Calculated properties

TlZnSbSe3 (P2_1/m) / r2SCAN+rVV10 / Tl 6s orbital occupancy per atom 1.9 / centroid of the occupied Tl 6s PDOS (E_VBM = 0) -4.71 eV / Tl 6p orbital occupancy per atom 1.0 / Zn 3d orbital occupancy per atom 10 / centroid of the occupied Zn 3d PDOS (E_VBM = 0) -6.89 eV / Sb 5s orbital occupancy per atom 1.9
VNi5Ga4 (P4/mmm) / r²SCAN / worst-axis ρ0λ 13.9 ×10⁻¹⁶ Ω m² / degree of spin polarization of the current 3 %
Mg2Ga3Al3 (Pmmm) / r²SCAN / R(450 nm) 87 % / R(550 nm) 86 % / R(633 nm) 85 % / R(650 nm) 85 %
Yb2CuWO6 (C2/m) / r2SCAN+U / atomic volume 12.4 Å³/atom
Pt6AgZn (P4/mmm) / r²SCAN / atomic volume 15.2 Å³/atom
Ca2RhPdP2 (Pmc21) / r²SCAN / Rh 4d orbital occupancy per atom 8.5 / centroid of the occupied Rh 4d PDOS (EF = 0) -2.70 eV / Pd 4d orbital occupancy per atom 9.4 / centroid of the occupied Pd 4d PDOS (EF = 0) -3.31 eV / P 3p orbital occupancy per atom 4.1 / centroid of the occupied P 3p PDOS (EF = 0) -3.20 eV
ordered PtCd0.5Zn0.5 (P4/mmm) / r²SCAN / interband imaginary permittivity ε″ at 3 eV 10 / interband imaginary permittivity ε″ at 5 eV 6.9
CaZr4S8 (R-3m) / r²SCAN / small-sphere absorption in water over the 400–700 nm range 7.6 μm²/μm³ / small-sphere absorption in water over the 700–1350 nm range 13 μm²/μm³
La2Pd6AsP (Pmmn) / r²SCAN / worst-axis ρ0λ 25.1 ×10⁻¹⁶ Ω m²
CsCrP2SeS6 (C2) / r2SCAN+rVV10 / mean atoms-in-molecules (AIM) charge on Cs 0.85 e / mean atoms-in-molecules (AIM) charge on Cr 1.42 e / mean atoms-in-molecules (AIM) charge on P 1.44 e / mean atoms-in-molecules (AIM) charge on Se -0.27 e / mean atoms-in-molecules (AIM) charge on S -0.81 e
TiNb2Te6 (C2/m) / r2SCAN+rVV10 / Fermi-level DOS including spin-orbit effects 0.50 per eV per atom
La3AcO4Cl4 (Pmm2) / r²SCAN / Ac 5f orbital occupancy per atom 0.4 / centroid of the occupied Ac 5f PDOS (E_VBM = 0) -1.29 eV / O 2p orbital occupancy per atom 4.7 / centroid of the occupied O 2p PDOS (E_VBM = 0) -0.99 eV / Cl 3p orbital occupancy per atom 5.4 / centroid of the occupied Cl 3p PDOS (E_VBM = 0) -1.86 eV
CaIr2GaGe (P4/nmm) / r²SCAN / small-sphere absorption in water over the 400–700 nm range 18 μm²/μm³ / small-sphere absorption in water over the 700–1350 nm range 5.1 μm²/μm³
Pr2Al3Ge4 (Cmce) / r²SCAN / unscreened free-carrier plasma energy ħω_p 3.50 eV / minimum unscreened ħω_p over polarizations 2.11 eV / first (lowest) plasmon energy 15.12 eV / solar absorptance αs (opaque) 37 % / visible light transmittance of a 10 nm film 13 % / hyperbolic spectral bandwidth Δ(ħω) 0.00 eV
La6IrP2Se3 (C2/m) / r2SCAN+rVV10 / R(450 nm) 33 % / R(550 nm) 30 % / R(633 nm) 22 % / R(650 nm) 20 %
TaRuRhCu (F-43m) / r²SCAN / CIELAB lightness L* 77 / redness (a*) 0.00 / b* coordinate in CIELAB colour space -4 / CIE 1976 a,b chroma 4
TiFePd2 (P4/mmm) / r²SCAN / ΔEf -0.43 eV atom⁻¹
Sr3Au2Ga9 (Immm) / r²SCAN / interband imaginary permittivity ε″ at 3 eV 14 / interband imaginary permittivity ε″ at 5 eV 5.0
ScAl(BO3)2 (R-3) / r²SCAN / magnitude of the Al quadrupole coupling constant 1.14 MHz / highest zero-field quadrupole resonance frequency of the Al nuclei 0.341 MHz / EFG Vzz (B) 2.86 ×10²¹ V/m² / ηQ(B) 0.00 / magnitude of the B quadrupole coupling constant 2.81 MHz / highest zero-field quadrupole resonance frequency of the B nuclei 1.40 MHz
Mn2Co2NiPtGa2 (P-4m2) / r²SCAN / atomic volume 12.6 Å³/atom
La2Pt3Zn4In (P-4m2) / r²SCAN / reflection dip wavelength λ_dip 440 nm / reflectivity at the dip 43 %
Zr5CuBi3 (P6_3/mcm) / r²SCAN / N(EF) 0.50 per eV per atom
Tm5Bi3 (Pnma) / r2SCAN+rVV10 / ΔEf -0.80 eV atom⁻¹
K2AgLaCl6 (P2_1/c) / r2SCAN+rVV10 / EFG Vzz (La) -1.46 ×10²¹ V/m² / ηQ(La) 0.70 / magnitude of the La quadrupole coupling constant 7.25 MHz / highest zero-field quadrupole resonance frequency of the La nuclei 1.47 MHz
Am8Sb3O8 (C2/m) / r²SCAN / N(EF) 0.79 per eV per atom
Mo2SbSe2 (P2_1/m) / r²SCAN / plasma frequency 2.47 eV / rms electron group velocity at EF 3.27 ×10⁵ m/s / resistivity–mean free path product (ρλ) 28.7 ×10⁻¹⁶ Ω m² / smallest intraband plasma frequency 1.18 eV / maximum plasma energy ħω_p 3.52 eV / product of bulk resistivity and mean free path (ρ0λ) along the optimal axis 15.2 ×10⁻¹⁶ Ω m²
YZrPt2 (P21/m) / r²SCAN / worst-axis ρ0λ 17.6 ×10⁻¹⁶ Ω m²
Gd2CCl (R-3m) / r²SCAN / EFG Vzz (Gd) 9.81 ×10²¹ V/m² / ηQ(Gd) 0.00 / magnitude of the Gd quadrupole coupling constant 301 MHz / highest zero-field quadrupole resonance frequency of the Gd nuclei 151 MHz / EFG Vzz (C) 0.55 ×10²¹ V/m² / ηQ(C) 0.00
Pb5As3O9Cl (P6_3/m) / r²SCAN / hole effective mass mh* in the (001) plane 17 m_0 / hole effective mass along the c axis 1.8 m_0
Y2Co3Si (P6_3/mmc) / r²SCAN / hyperbolic spectral bandwidth Δ(ħω) 0.00 eV / average interband contribution to Im(ε) in the 800–2500 nm range 36
Y2Ir5InSi2 (P4/mbm) / r²SCAN / interband imaginary permittivity ε″ at 0.5 eV 45 / interband imaginary permittivity ε″ at 0.75 eV 38 / interband imaginary permittivity ε″ at 1 eV 28 / interband imaginary permittivity ε″ at 1.25 eV 20 / interband imaginary permittivity ε″ at 1.5 eV 18 / interband imaginary permittivity ε″ at 2 eV 14
NaNpPo2 (R-3m) / r2SCAN+rVV10 / ab-plane effective electron mass 0.28 m_0 / electron effective mass me* along the c direction 0.73 m_0